Computed values

Formula, Case, Theory, Remark, Result
Ru(0001) slab with an ordered (2×2) overlayer of O adatoms in threefold hcp positions (¼ monolayer), "Cl atom (in Cl3Si; bonded to Si, and to Ru of the surface; one of 4 alike) of the adsorbed product of the step Si2Cl6 → SiCl3* + SiCl3* (SiCl3 = trichlorosilyl), at a coverage of 0.99/nm²", r2SCAN+rVV10, the product may have lower forms, internuclear distance of the chlorine-silicon bond 2.11 Å; Cl–Ru(surf) bond length 2.67 Å; perpendicular height above the outermost heavy atom of the adsorbate-free substrate 1.5 Å
clean monoclinic ZrO₂(1̄11) slab, "Cl atom (in Cl3Si; bonded to Si) of the adsorbed product of the step SiCl3* → SiCl2* + Cl* (earlier: Si2Cl6 dissociates at its bond to SiCl3; SiCl3 = trichlorosilyl), at a coverage of 0.75/nm²", r2SCAN+rVV10, the product may have lower forms, internuclear distance of the chlorine-silicon bond 2.06 Å; perpendicular height above the outermost heavy atom of the adsorbate-free substrate 3.4 Å